Relaxed structures from a DFT study of these cases:
- an N vacancy with added 2 H near the interface of pseudomorphic Al0.25Ga0.75N on GaN(0001)
- an N vacancy near the interface of pseudomorphic Al0.25Ga0.75N on GaN(0001)

They can include metastable forms and reference structures, such as a clean host or a free molecule. Learned potentials proposed many of the starting structures, and made any amorphous part.

A periodic cell (Al20Ga140H2N159, net moment 1 μB), relaxed in r2SCAN:
321
Lattice="12.7344 0 0 0 11.0283 0 0 0 25.7721" pbc="T T T"
N 3.182 1.839 0.664
N 6.364 1.841 0.712
N 9.545 1.838 0.663
N 12.73 1.839 0.709
N 1.587 4.595 0.71
N 4.773 4.595 0.71
N 7.951 4.595 0.71
N 11.139 4.594 0.708
N 3.182 7.355 0.711
N 6.364 7.353 0.666
N 9.545 7.355 0.708
N 12.732 7.353 0.662
N 1.591 10.108 0.707
N 4.772 10.11 0.712
N 7.957 10.109 0.711
N 11.136 10.107 0.707
Ga 1.595 0.922 1.33
Ga 4.767 0.923 1.336
Ga 7.959 0.922 1.336
Ga 11.131 0.92 1.329
Ga 3.18 3.671 1.333
Ga 6.362 3.677 1.348
Ga 9.543 3.67 1.33
Ga 12.729 3.676 1.342
Ga 1.583 6.438 1.332
Ga 4.778 6.436 1.335
Ga 7.95 6.436 1.336
Ga 11.142 6.438 1.328
Ga 3.181 9.192 1.345
Ga 6.364 9.185 1.337
Ga 9.546 9.19 1.346
Ga 12.731 9.186 1.33
N 1.591 0.918 3.284
N 4.767 0.922 3.292
N 7.951 0.919 3.291
N 11.128 0.916 3.282
N 3.176 3.675 3.289
N 6.357 3.676 3.3
N 9.536 3.672 3.283
N 12.724 3.675 3.294
N 1.584 6.437 3.288
N 4.773 6.433 3.29
N 7.95 6.434 3.292
N 11.135 6.438 3.28
N 3.179 9.193 3.295
N 6.361 9.188 3.293
N 9.542 9.189 3.297
N 12.728 9.191 3.285
Ga 3.176 1.84 3.931
Ga 6.36 1.838 3.931
Ga 9.541 1.838 3.927
Ga 12.726 1.827 3.908
Ga 1.584 4.596 3.918
Ga 4.765 4.596 3.931
Ga 7.949 4.595 3.929
Ga 11.124 4.599 3.909
Ga 3.182 7.354 3.92
Ga 6.361 7.352 3.934
Ga 9.543 7.35 3.928
Ga 12.723 7.355 3.92
Ga 1.585 10.109 3.924
Ga 4.771 10.112 3.929
Ga 7.952 10.109 3.93
Ga 11.135 10.107 3.925
N 3.173 1.844 5.888
N 6.358 1.84 5.886
N 9.539 1.837 5.88
N 12.722 1.815 5.854
N 1.573 4.598 5.875
N 4.758 4.595 5.89
N 7.942 4.594 5.885
N 11.112 4.601 5.856
N 9.543 7.348 5.884
N 3.186 7.358 5.873
N 6.36 7.352 5.889
N 12.719 7.356 5.872
N 1.584 10.107 5.879
N 4.771 10.115 5.884
N 7.952 10.108 5.885
N 11.133 10.102 5.879
Ga 1.582 0.917 6.513
Ga 4.766 0.924 6.524
Ga 7.948 0.918 6.522
Ga 11.128 0.91 6.51
Ga 3.164 3.681 6.521
Ga 6.352 3.677 6.529
Ga 9.535 3.675 6.518
Ga 12.694 3.657 6.452
Ga 4.769 6.433 6.526
Ga 7.952 6.431 6.524
Ga 11.135 6.429 6.517
Ga 1.585 6.451 6.482
Ga 3.179 9.196 6.517
Ga 6.36 9.191 6.524
Ga 9.542 9.185 6.521
Ga 12.727 9.191 6.52
N 12.662 3.631 8.375
N 1.593 6.468 8.433
N 1.585 0.919 8.468
N 4.762 0.934 8.478
N 7.946 0.915 8.477
N 11.121 0.9 8.462
N 3.135 3.696 8.499
N 6.342 3.68 8.486
N 9.529 3.671 8.473
N 4.772 6.431 8.482
N 7.956 6.43 8.478
N 11.148 6.422 8.477
N 3.184 9.203 8.471
N 6.361 9.191 8.478
N 9.544 9.178 8.478
N 12.732 9.189 8.478
Ga 1.488 4.614 8.962
Ga 3.166 1.85 9.12
Ga 6.359 1.841 9.119
Ga 9.54 1.831 9.108
Ga 12.713 1.819 9.083
Ga 4.747 4.598 9.138
Ga 7.945 4.593 9.117
Ga 11.13 4.577 9.108
Ga 0.004 7.35 9.111
Ga 9.553 7.339 9.117
Ga 3.19 7.366 9.107
Ga 6.366 7.352 9.117
Ga 1.589 10.113 9.115
Ga 4.776 10.123 9.114
Ga 7.955 10.105 9.116
Ga 11.136 10.099 9.111
H 0.965 4.482 10.508
N 12.708 1.762 11.037
N 3.191 1.843 11.072
N 6.381 1.842 11.076
N 9.55 1.826 11.062
N 4.781 4.585 11.092
N 7.973 4.592 11.072
N 11.156 4.564 11.071
N 0.041 7.333 11.071
N 6.388 7.349 11.07
N 9.578 7.328 11.073
N 3.259 7.44 11.057
N 1.6 10.116 11.073
N 4.81 10.141 11.069
N 7.969 10.102 11.073
N 11.145 10.08 11.068
H 2.298 5.059 11.606
Ga 1.593 0.929 11.712
Ga 4.794 0.935 11.719
Ga 7.965 0.913 11.713
Ga 11.124 0.887 11.707
Ga 0.026 3.582 11.681
Ga 6.383 3.679 11.707
Ga 9.56 3.662 11.711
Ga 4.793 6.434 11.714
Ga 7.976 6.427 11.712
Ga 11.176 6.404 11.712
Ga 0.011 9.191 11.713
Ga 3.219 9.249 11.706
Ga 6.379 9.186 11.712
Ga 9.557 9.168 11.701
Ga 3.204 3.647 11.824
Ga 1.69 6.574 11.756
N 0.015 3.684 13.641
N 9.56 9.188 13.649
N 1.635 0.941 13.676
N 4.758 0.94 13.681
N 8 0.936 13.673
N 11.121 0.937 13.669
N 9.564 3.639 13.671
N 6.386 3.679 13.656
N 1.574 6.485 13.708
N 4.818 6.454 13.678
N 7.941 6.45 13.673
N 11.188 6.451 13.672
N 0.009 9.159 13.673
N 3.199 9.204 13.654
N 6.378 9.155 13.673
N 3.228 3.627 13.766
Ga 0.012 1.84 14.29
Al 3.199 1.824 14.311
Ga 6.38 1.842 14.296
Al 9.561 1.838 14.276
Ga 1.612 4.603 14.285
Ga 4.81 4.604 14.32
Ga 7.976 4.595 14.293
Ga 11.155 4.596 14.286
Al 0.003 7.362 14.291
Ga 3.209 7.369 14.31
Al 6.381 7.354 14.278
Ga 9.563 7.351 14.289
Ga 1.601 10.113 14.293
Ga 4.793 10.114 14.297
Ga 7.97 10.109 14.29
Ga 11.15 10.111 14.29
N 3.193 1.829 16.197
N 9.56 1.839 16.17
N 0.009 1.876 16.246
N 1.569 4.583 16.247
N 7.94 4.579 16.249
N 11.183 4.58 16.245
N 0.004 7.357 16.181
N 6.379 7.355 16.172
N 9.56 7.389 16.246
N 1.63 10.092 16.25
N 8 10.093 16.246
N 11.12 10.094 16.246
N 6.378 1.877 16.252
N 4.825 4.585 16.27
N 3.198 7.394 16.26
N 4.757 10.093 16.252
Al 0.01 3.68 16.845
Ga 3.193 3.672 16.85
Al 9.559 9.191 16.846
Ga 1.603 0.921 16.86
Ga 4.783 0.922 16.863
Ga 7.975 0.924 16.852
Ga 11.145 0.925 16.85
Al 6.382 3.678 16.857
Ga 9.562 3.67 16.851
Ga 1.594 6.441 16.852
Ga 4.796 6.443 16.864
Ga 7.963 6.438 16.852
Ga 11.155 6.437 16.854
Ga 0.007 9.187 16.856
Al 3.193 9.196 16.854
Ga 6.379 9.184 16.854
N 0.006 3.678 18.737
N 6.377 3.677 18.746
N 3.19 9.194 18.744
N 9.557 9.191 18.738
N 1.629 0.939 18.814
N 4.751 0.939 18.816
N 8 0.939 18.808
N 11.116 0.94 18.807
N 3.19 3.64 18.809
N 9.558 3.639 18.808
N 1.565 6.455 18.809
N 4.816 6.456 18.817
N 7.933 6.454 18.808
N 11.181 6.453 18.809
N 0.006 9.155 18.811
N 6.374 9.153 18.81
Ga 0.005 1.847 19.413
Al 3.19 1.84 19.412
Ga 6.376 1.846 19.417
Al 9.557 1.84 19.411
Ga 1.593 4.594 19.412
Ga 4.788 4.593 19.413
Ga 7.962 4.594 19.415
Ga 11.155 4.593 19.412
Al 0.006 7.354 19.411
Ga 3.189 7.362 19.415
Al 6.375 7.354 19.415
Ga 9.557 7.36 19.413
Ga 1.603 10.108 19.417
Ga 4.777 10.107 19.417
Ga 7.972 10.107 19.413
Ga 11.142 10.108 19.413
N 3.187 1.84 21.3
N 9.554 1.839 21.299
N 0.003 7.353 21.299
N 6.372 7.354 21.302
N 0.003 1.878 21.37
N 6.371 1.877 21.372
N 1.562 4.577 21.369
N 4.812 4.578 21.371
N 7.93 4.578 21.371
N 11.179 4.577 21.369
N 3.187 7.392 21.371
N 9.554 7.392 21.369
N 1.628 10.091 21.372
N 4.746 10.091 21.373
N 7.995 10.092 21.369
N 11.112 10.092 21.369
Ga 1.601 0.925 21.973
Ga 4.772 0.924 21.974
Ga 7.969 0.924 21.974
Ga 11.139 0.924 21.973
Al 0.003 3.678 21.974
Ga 3.186 3.67 21.973
Al 6.37 3.678 21.974
Ga 9.554 3.67 21.973
Ga 1.588 6.438 21.973
Ga 4.785 6.438 21.974
Ga 7.956 6.438 21.974
Ga 11.152 6.438 21.972
Ga 0.002 9.184 21.972
Al 3.187 9.191 21.976
Ga 6.371 9.184 21.975
Al 9.553 9.192 21.973
N 1.627 0.941 23.928
N 4.741 0.94 23.929
N 7.993 0.94 23.929
N 11.107 0.94 23.928
N 3.183 3.637 23.928
N 9.55 3.637 23.928
N 0 3.677 23.865
N 6.367 3.677 23.866
N 1.557 6.454 23.928
N 4.81 6.454 23.929
N 7.923 6.454 23.929
N 11.177 6.454 23.928
N -0.001 9.151 23.927
N 3.184 9.191 23.867
N 6.367 9.151 23.93
N 9.55 9.191 23.865
Ga -0.001 1.843 24.529
Al 3.184 1.839 24.539
Ga 6.367 1.843 24.532
Al 9.549 1.839 24.538
Ga 1.588 4.594 24.53
Ga 4.779 4.594 24.531
Ga 7.954 4.594 24.53
Ga 11.145 4.594 24.529
Al 0 7.353 24.537
Ga 3.184 7.357 24.531
Al 6.367 7.353 24.541
Ga 9.549 7.358 24.529
Ga 1.595 10.108 24.529
Ga 4.772 10.108 24.532
Ga 7.962 10.108 24.532
Ga 11.138 10.107 24.529

A periodic cell (Al20Ga140H2N159, charge -2, net moment 1 μB), relaxed in r2SCAN:
321
Lattice="12.7344 0 0 0 11.0283 0 0 0 25.7721" pbc="T T T"
N 3.183 1.84 0.659
N 6.365 1.842 0.708
N 9.547 1.839 0.66
N 12.732 1.84 0.705
N 1.588 4.595 0.705
N 4.776 4.594 0.705
N 7.954 4.596 0.707
N 11.14 4.594 0.704
N 3.183 7.356 0.705
N 6.367 7.353 0.66
N 9.547 7.355 0.705
N 12.732 7.354 0.657
N 1.592 10.111 0.702
N 4.774 10.111 0.706
N 7.959 10.11 0.708
N 11.136 10.109 0.704
Ga 1.596 0.924 1.332
Ga 4.768 0.925 1.337
Ga 7.961 0.923 1.338
Ga 11.133 0.923 1.333
Ga 3.182 3.672 1.334
Ga 9.546 3.671 1.335
Ga 12.731 3.677 1.344
Ga 1.585 6.438 1.331
Ga 4.781 6.436 1.333
Ga 7.952 6.437 1.338
Ga 11.144 6.437 1.33
Ga 3.183 9.194 1.342
Ga 6.366 9.185 1.337
Ga 9.548 9.19 1.349
Ga 12.732 9.188 1.329
Ga 6.364 3.678 1.351
N 1.595 0.924 3.284
N 4.771 0.926 3.29
N 7.957 0.921 3.291
N 11.134 0.921 3.285
N 3.181 3.677 3.286
N 6.363 3.679 3.3
N 9.544 3.675 3.287
N 12.729 3.678 3.292
N 1.589 6.44 3.284
N 4.781 6.433 3.285
N 7.956 6.435 3.292
N 11.139 6.436 3.28
N 3.184 9.199 3.288
N 6.366 9.189 3.29
N 9.547 9.19 3.297
N 12.731 9.195 3.279
Ga 3.181 1.844 3.938
Ga 6.365 1.841 3.936
Ga 9.547 1.841 3.936
Ga 12.731 1.835 3.921
Ga 1.589 4.598 3.922
Ga 4.769 4.597 3.937
Ga 7.956 4.596 3.938
Ga 11.134 4.599 3.923
Ga 3.19 7.359 3.914
Ga 6.367 7.353 3.938
Ga 9.549 7.351 3.935
Ga 12.726 7.359 3.919
Ga 1.589 10.113 3.925
Ga 4.777 10.116 3.93
Ga 7.957 10.111 3.935
Ga 11.14 10.111 3.929
N 6.366 1.843 5.888
N 9.545 1.842 5.887
N 12.729 1.829 5.867
N 3.178 1.85 5.891
N 1.581 4.605 5.872
N 4.763 4.595 5.892
N 7.953 4.595 5.891
N 11.129 4.6 5.871
N 9.55 7.349 5.888
N 3.201 7.368 5.857
N 6.368 7.353 5.889
N 12.719 7.365 5.862
N 1.588 10.113 5.875
N 4.78 10.121 5.88
N 7.958 10.11 5.888
N 11.137 10.109 5.88
Ga 1.588 0.921 6.524
Ga 4.772 0.929 6.529
Ga 7.955 0.92 6.531
Ga 11.136 0.917 6.521
Ga 3.165 3.688 6.539
Ga 6.359 3.68 6.538
Ga 9.547 3.679 6.535
Ga 12.717 3.668 6.492
Ga 4.774 6.434 6.529
Ga 7.959 6.432 6.534
Ga 11.146 6.431 6.531
Ga 1.594 6.466 6.468
Ga 3.186 9.203 6.514
Ga 6.365 9.192 6.53
Ga 9.549 9.186 6.529
Ga 12.731 9.195 6.523
N 12.704 3.644 8.426
N 1.608 6.506 8.384
N 1.591 0.919 8.469
N 4.771 0.937 8.476
N 7.955 0.913 8.483
N 11.13 0.907 8.467
N 3.131 3.702 8.511
N 6.351 3.68 8.491
N 9.551 3.675 8.489
N 4.776 6.429 8.479
N 7.964 6.427 8.485
N 11.161 6.422 8.486
N 3.194 9.219 8.462
N 6.367 9.187 8.482
N 9.55 9.176 8.484
N 12.732 9.199 8.475
Ga 1.509 4.658 9.024
Ga 3.171 1.846 9.138
Ga 6.365 1.84 9.126
Ga 9.55 1.833 9.119
Ga 12.726 1.817 9.113
Ga 7.956 4.588 9.131
Ga 11.16 4.578 9.146
Ga 6.367 7.343 9.125
Ga 9.564 7.334 9.127
Ga 0.021 7.359 9.115
Ga 3.194 7.381 9.093
Ga 1.594 10.114 9.117
Ga 4.783 10.126 9.12
Ga 7.96 10.101 9.124
Ga 11.14 10.104 9.121
Ga 4.746 4.592 9.156
H 1.076 5.207 10.469
N 12.701 1.71 11.049
N 3.254 7.46 11.034
N 3.215 1.756 11.07
N 6.387 1.83 11.079
N 9.55 1.824 11.07
N 4.726 4.543 11.094
N 11.247 4.538 11.096
N 7.983 4.571 11.085
N 6.373 7.32 11.076
N 9.576 7.308 11.082
N 0.014 7.383 11.077
N 1.596 10.092 11.073
N 4.825 10.122 11.073
N 7.967 10.089 11.08
N 11.125 10.08 11.075
Ga 1.597 0.897 11.704
Ga 4.803 0.918 11.722
Ga 7.967 0.908 11.714
Ga 11.122 0.888 11.714
Ga 0.275 3.557 11.67
Ga 6.349 3.672 11.699
Ga 9.611 3.662 11.71
Ga 4.746 6.395 11.699
Ga 7.968 6.407 11.711
Ga 11.195 6.386 11.711
Ga 1.665 6.58 11.728
Ga 3.221 9.244 11.699
Ga 6.377 9.16 11.71
Ga 9.554 9.151 11.703
Ga 12.729 9.204 11.719
Ga 2.956 3.598 11.78
H 2.474 5.216 11.795
N 1.628 0.926 13.679
N 4.756 0.927 13.688
N 7.995 0.928 13.678
N 11.111 0.93 13.681
N 9.559 3.633 13.675
N 0.007 3.67 13.673
N 6.374 3.67 13.653
N 4.798 6.443 13.672
N 7.929 6.44 13.676
N 11.178 6.446 13.679
N 1.542 6.497 13.723
N 6.372 9.141 13.676
N 3.192 9.198 13.654
N 9.552 9.178 13.655
N 12.729 9.163 13.684
N 3.198 3.607 13.762
Ga 0.007 1.838 14.286
Al 3.189 1.818 14.301
Ga 6.372 1.836 14.289
Al 9.555 1.834 14.274
Ga 1.599 4.603 14.283
Ga 4.774 4.581 14.283
Ga 7.966 4.583 14.28
Ga 11.16 4.582 14.275
Al 6.363 7.337 14.267
Ga 9.553 7.338 14.284
Ga 3.187 7.357 14.296
Al 12.721 7.364 14.295
Ga 1.594 10.106 14.29
Ga 4.785 10.103 14.293
Ga 7.961 10.099 14.285
Ga 11.138 10.109 14.292
N 3.185 1.818 16.197
N 9.551 1.834 16.172
N 7.931 4.571 16.245
N 11.173 4.575 16.249
N 6.368 7.345 16.168
N 9.549 7.383 16.247
N 12.723 7.356 16.19
N 7.991 10.086 16.247
N 0.002 1.866 16.253
N 6.37 1.87 16.252
N 1.561 4.582 16.258
N 4.814 4.575 16.255
N 3.189 7.389 16.257
N 1.623 10.084 16.254
N 4.749 10.084 16.254
N 11.108 10.089 16.253
Ga 7.967 0.918 16.846
Ga 11.137 0.921 16.847
Al 0.002 3.675 16.836
Ga 3.185 3.666 16.836
Al 6.37 3.673 16.843
Ga 9.554 3.667 16.843
Ga 1.584 6.438 16.844
Ga 4.783 6.431 16.847
Ga 7.952 6.43 16.841
Al 3.186 9.188 16.848
Ga 6.37 9.174 16.845
Al 9.55 9.184 16.842
Ga 1.596 0.914 16.855
Ga 4.775 0.915 16.854
Ga 11.144 6.43 16.85
Ga 12.732 9.184 16.854
N -0.001 3.673 18.734
N 6.369 3.672 18.737
N 3.184 9.19 18.741
N 9.55 9.186 18.736
N 1.624 0.934 18.814
N 4.746 0.933 18.813
N 7.993 0.934 18.806
N 11.108 0.936 18.808
N 3.185 3.634 18.804
N 9.551 3.634 18.805
N 7.925 6.449 18.804
N 11.174 6.449 18.81
N 1.558 6.453 18.808
N 4.809 6.45 18.809
N 6.369 9.147 18.806
N -0.001 9.152 18.812
Ga -0.001 1.843 19.407
Al 3.185 1.836 19.404
Ga 6.37 1.842 19.408
Al 9.55 1.836 19.406
Ga 1.587 4.589 19.401
Ga 4.781 4.588 19.404
Ga 7.954 4.589 19.406
Ga 11.149 4.588 19.405
Al -0.001 7.35 19.406
Al 6.368 7.348 19.406
Ga 3.184 7.356 19.407
Ga 9.549 7.355 19.407
Ga 1.597 10.103 19.412
Ga 4.772 10.102 19.41
Ga 7.965 10.102 19.407
Ga 11.135 10.104 19.408
N 3.184 1.837 21.294
N 9.55 1.837 21.295
N 6.367 7.351 21.295
N 12.733 7.351 21.295
N 6.368 1.875 21.366
N 12.733 1.875 21.366
N 1.558 4.574 21.363
N 4.808 4.574 21.364
N 7.925 4.575 21.365
N 11.175 4.574 21.365
N 3.183 7.389 21.366
N 9.549 7.389 21.366
N 1.625 10.088 21.369
N 4.743 10.088 21.368
N 7.991 10.089 21.365
N 11.107 10.089 21.367
Ga 1.598 0.923 21.968
Ga 4.769 0.922 21.968
Ga 7.965 0.921 21.969
Ga 11.135 0.922 21.968
Al -0.001 3.675 21.968
Ga 3.183 3.667 21.966
Al 6.367 3.675 21.969
Ga 9.55 3.667 21.968
Ga 1.584 6.435 21.967
Ga 4.782 6.435 21.968
Ga 7.951 6.435 21.969
Ga 11.148 6.435 21.967
Al 3.184 9.188 21.97
Ga 6.367 9.181 21.97
Al 9.549 9.189 21.969
Ga 12.733 9.181 21.968
N 1.626 0.94 23.923
N 4.74 0.94 23.924
N 7.993 0.939 23.924
N 11.105 0.94 23.924
N 3.183 3.636 23.922
N 9.549 3.635 23.923
N 6.366 3.676 23.86
N 12.733 3.676 23.859
N 1.556 6.453 23.922
N 4.81 6.453 23.923
N 7.922 6.453 23.924
N 11.176 6.453 23.923
N 6.367 9.149 23.924
N 12.732 9.15 23.923
N 3.184 9.19 23.861
N 9.549 9.19 23.86
Al 3.183 1.839 24.535
Ga 6.366 1.843 24.53
Al 9.549 1.838 24.537
Ga 12.733 1.843 24.527
Ga 1.587 4.593 24.527
Ga 4.779 4.592 24.528
Ga 7.953 4.593 24.529
Ga 11.145 4.592 24.527
Ga 3.183 7.356 24.527
Al 6.366 7.352 24.537
Ga 9.549 7.357 24.528
Al 12.733 7.352 24.535
Ga 1.595 10.107 24.526
Ga 4.771 10.108 24.529
Ga 7.962 10.107 24.53
Ga 11.136 10.107 24.527

A periodic cell (Al20Ga140H2N159, charge +2, net moment 1 μB), relaxed in r2SCAN:
321
Lattice="12.7344 0 0 0 11.0283 0 0 0 25.7721" pbc="T T T"
N 3.18 1.836 0.668
N 6.361 1.837 0.712
N 9.544 1.834 0.664
N 12.729 1.836 0.712
N 1.585 4.591 0.713
N 4.771 4.592 0.713
N 7.949 4.592 0.71
N 11.138 4.591 0.711
N 6.361 7.349 0.669
N 12.731 7.349 0.666
N 3.179 7.351 0.714
N 9.544 7.351 0.71
N 1.589 10.104 0.711
N 4.768 10.105 0.714
N 7.955 10.105 0.711
N 11.136 10.103 0.709
Ga 1.595 0.917 1.33
Ga 4.767 0.918 1.335
Ga 7.959 0.918 1.333
Ga 11.131 0.916 1.328
Ga 3.18 3.666 1.334
Ga 6.362 3.672 1.345
Ga 9.544 3.665 1.327
Ga 12.73 3.672 1.343
Ga 1.583 6.433 1.334
Ga 4.777 6.433 1.336
Ga 7.95 6.433 1.333
Ga 11.144 6.435 1.329
Ga 3.181 9.186 1.348
Ga 6.363 9.181 1.335
Ga 9.547 9.186 1.344
Ga 12.731 9.181 1.333
N 1.587 0.911 3.286
N 4.762 0.915 3.293
N 7.947 0.914 3.289
N 11.124 0.909 3.283
N 3.171 3.669 3.293
N 6.352 3.671 3.298
N 9.532 3.667 3.282
N 12.72 3.669 3.297
N 1.58 6.429 3.294
N 4.766 6.429 3.295
N 7.945 6.43 3.29
N 11.133 6.435 3.285
N 3.174 9.184 3.302
N 6.355 9.184 3.292
N 9.538 9.185 3.296
N 12.725 9.182 3.291
Ga 3.17 1.832 3.931
Ga 6.353 1.832 3.93
Ga 9.535 1.831 3.925
Ga 12.719 1.82 3.909
Ga 1.578 4.59 3.923
Ga 4.76 4.591 3.93
Ga 7.942 4.591 3.925
Ga 11.117 4.595 3.908
Ga 3.171 7.346 3.932
Ga 6.355 7.348 3.934
Ga 9.536 7.347 3.927
Ga 12.721 7.347 3.93
Ga 1.579 10.103 3.93
Ga 4.764 10.106 3.932
Ga 7.945 10.105 3.929
Ga 11.13 10.101 3.926
N 3.168 1.833 5.888
N 6.351 1.832 5.885
N 9.534 1.829 5.877
N 12.716 1.806 5.858
N 1.568 4.583 5.886
N 4.756 4.591 5.889
N 7.936 4.591 5.879
N 11.105 4.596 5.857
N 3.17 7.344 5.891
N 6.354 7.348 5.887
N 9.537 7.344 5.881
N 12.724 7.343 5.888
N 1.579 10.1 5.886
N 4.762 10.106 5.888
N 7.946 10.103 5.882
N 11.13 10.092 5.881
Ga 12.683 3.647 6.446
Ga 1.578 0.91 6.517
Ga 4.762 0.915 6.527
Ga 7.944 0.911 6.52
Ga 11.122 0.9 6.51
Ga 3.17 3.669 6.51
Ga 6.352 3.669 6.521
Ga 9.526 3.667 6.509
Ga 1.58 6.426 6.512
Ga 4.766 6.429 6.526
Ga 7.947 6.427 6.521
Ga 11.128 6.427 6.516
Ga 3.174 9.186 6.525
Ga 6.356 9.187 6.524
Ga 9.537 9.18 6.521
Ga 12.724 9.181 6.526
N 12.64 3.621 8.379
N 1.58 0.915 8.476
N 4.753 0.926 8.484
N 7.938 0.913 8.473
N 11.114 0.89 8.463
N 3.148 3.683 8.494
N 6.341 3.673 8.476
N 9.515 3.663 8.461
N 1.583 6.401 8.498
N 4.768 6.433 8.481
N 7.949 6.429 8.474
N 11.138 6.425 8.473
N 3.172 9.183 8.481
N 6.354 9.191 8.477
N 9.537 9.178 8.475
N 12.731 9.172 8.485
Ga 1.487 4.534 8.937
Ga 3.163 1.843 9.122
Ga 6.354 1.836 9.117
Ga 9.531 1.826 9.105
Ga 12.7 1.804 9.083
Ga 4.762 4.602 9.117
Ga 7.938 4.593 9.109
Ga 11.098 4.584 9.081
Ga 3.183 7.348 9.12
Ga 9.542 7.343 9.115
Ga 12.73 7.335 9.122
Ga 6.364 7.356 9.116
Ga 1.584 10.105 9.119
Ga 4.767 10.113 9.115
Ga 7.949 10.105 9.116
Ga 11.13 10.087 9.111
H 1.004 4.229 10.552
N 12.704 1.785 11.044
N 11.097 4.598 11.042
N 6.369 1.848 11.072
N 9.546 1.83 11.058
N 3.16 1.911 11.082
N 4.835 4.622 11.069
N 7.97 4.607 11.062
N 0.055 7.304 11.081
N 9.572 7.344 11.069
N 3.238 7.41 11.071
N 6.388 7.371 11.066
N 1.598 10.125 11.075
N 4.789 10.15 11.069
N 7.965 10.112 11.069
N 11.15 10.078 11.066
Ga 1.587 0.934 11.722
Ga 4.78 0.946 11.723
Ga 7.957 0.916 11.715
Ga 11.115 0.881 11.71
Ga 12.594 3.589 11.654
Ga 6.409 3.682 11.711
Ga 9.527 3.664 11.711
H 2.286 5.008 11.655
Ga 7.973 6.442 11.715
Ga 11.157 6.427 11.72
Ga 4.812 6.46 11.726
Ga 0.012 9.188 11.72
Ga 3.21 9.243 11.713
Ga 6.375 9.206 11.717
Ga 9.55 9.18 11.706
Ga 3.352 3.687 11.823
Ga 1.688 6.587 11.824
N 0.04 3.698 13.573
N 9.56 9.196 13.648
N 1.635 0.947 13.672
N 4.754 0.95 13.675
N 7.998 0.944 13.67
N 11.122 0.945 13.664
N 3.224 3.64 13.734
N 9.569 3.645 13.664
N 6.386 3.686 13.653
N 1.578 6.493 13.736
N 4.82 6.462 13.68
N 7.941 6.457 13.671
N 11.189 6.459 13.67
N 0.009 9.163 13.672
N 3.197 9.208 13.655
N 6.376 9.165 13.672
Ga 0.014 1.847 14.28
Al 3.197 1.83 14.308
Ga 6.381 1.847 14.301
Al 9.559 1.843 14.278
Ga 1.617 4.613 14.294
Ga 4.817 4.617 14.331
Ga 7.979 4.604 14.299
Ga 11.16 4.606 14.28
Ga 3.221 7.382 14.332
Al 6.386 7.364 14.285
Ga 9.56 7.36 14.296
Al 12.732 7.373 14.306
Ga 1.601 10.117 14.301
Ga 4.792 10.122 14.302
Ga 7.97 10.117 14.296
Ga 11.149 10.117 14.296
N 3.193 1.84 16.188
N 9.56 1.845 16.167
N 0.009 1.888 16.23
N 1.57 4.584 16.24
N 7.942 4.584 16.248
N 11.191 4.581 16.23
N 0.005 7.363 16.187
N 6.38 7.36 16.175
N 9.562 7.393 16.246
N 8 10.098 16.247
N 11.121 10.1 16.245
N 6.377 1.881 16.251
N 4.823 4.589 16.269
N 3.2 7.4 16.269
N 1.63 10.099 16.25
N 4.755 10.1 16.252
Ga 11.145 0.932 16.849
Al 9.56 9.197 16.85
Ga 1.603 0.93 16.858
Ga 4.782 0.928 16.865
Ga 7.976 0.928 16.855
Al 0.011 3.684 16.851
Ga 3.194 3.675 16.859
Al 6.384 3.681 16.86
Ga 9.565 3.674 16.85
Ga 1.594 6.446 16.858
Ga 4.799 6.449 16.873
Ga 7.964 6.444 16.858
Ga 11.156 6.44 16.857
Ga 0.007 9.194 16.863
Al 3.193 9.204 16.862
Ga 6.379 9.191 16.859
N 0.007 3.681 18.738
N 6.376 3.68 18.747
N 3.189 9.198 18.748
N 9.558 9.194 18.739
N 1.628 0.944 18.81
N 4.75 0.943 18.816
N 7.999 0.943 18.809
N 11.117 0.944 18.804
N 3.19 3.644 18.811
N 9.56 3.643 18.805
N 1.566 6.456 18.81
N 4.816 6.458 18.821
N 7.933 6.457 18.811
N 11.181 6.454 18.809
N 0.006 9.158 18.814
N 6.374 9.157 18.812
Al 3.189 1.843 19.414
Ga 6.375 1.848 19.418
Al 9.558 1.843 19.41
Ga 0.004 1.85 19.415
Ga 1.592 4.596 19.416
Ga 4.788 4.596 19.417
Ga 7.963 4.596 19.415
Ga 11.155 4.595 19.415
Al 0.005 7.356 19.412
Ga 3.189 7.365 19.418
Al 6.375 7.358 19.418
Ga 9.557 7.363 19.414
Ga 1.602 10.112 19.418
Ga 4.777 10.111 19.419
Ga 7.972 10.11 19.414
Ga 11.142 10.112 19.413
N 3.186 1.84 21.303
N 9.554 1.84 21.3
N 0.003 7.354 21.302
N 6.371 7.355 21.306
N 0.003 1.878 21.372
N 6.371 1.877 21.374
N 1.562 4.578 21.373
N 4.811 4.578 21.374
N 7.93 4.578 21.372
N 11.179 4.578 21.372
N 3.186 7.392 21.375
N 9.555 7.392 21.371
N 1.627 10.093 21.375
N 4.746 10.092 21.375
N 7.995 10.092 21.372
N 11.112 10.093 21.371
Ga 1.601 0.925 21.973
Ga 4.772 0.925 21.973
Ga 7.969 0.924 21.971
Ga 11.139 0.925 21.971
Al 0.003 3.678 21.974
Ga 3.187 3.671 21.973
Al 6.371 3.678 21.973
Ga 9.554 3.67 21.971
Ga 1.588 6.439 21.973
Ga 4.785 6.439 21.973
Ga 7.957 6.438 21.972
Ga 11.152 6.438 21.971
Ga 0.002 9.185 21.971
Al 3.186 9.192 21.975
Ga 6.371 9.185 21.974
Al 9.554 9.192 21.972
N 1.624 0.939 23.932
N 4.738 0.939 23.932
N 7.99 0.938 23.93
N 11.106 0.938 23.93
N 3.181 3.636 23.932
N 9.548 3.636 23.93
N 6.364 3.676 23.869
N 12.732 3.676 23.869
N 1.555 6.452 23.932
N 4.807 6.453 23.933
N 7.922 6.453 23.931
N 11.175 6.453 23.93
N 12.732 9.149 23.93
N 3.182 9.189 23.87
N 6.365 9.15 23.933
N 9.548 9.19 23.867
Al 3.181 1.837 24.537
Ga 6.364 1.841 24.527
Al 9.547 1.837 24.535
Ga 12.731 1.841 24.527
Ga 1.585 4.593 24.528
Ga 4.775 4.593 24.528
Ga 7.952 4.593 24.526
Ga 11.142 4.592 24.526
Ga 3.18 7.355 24.529
Al 6.364 7.351 24.538
Ga 9.547 7.356 24.526
Al 12.731 7.351 24.536
Ga 1.592 10.106 24.527
Ga 4.769 10.107 24.529
Ga 7.959 10.106 24.527
Ga 11.136 10.106 24.525
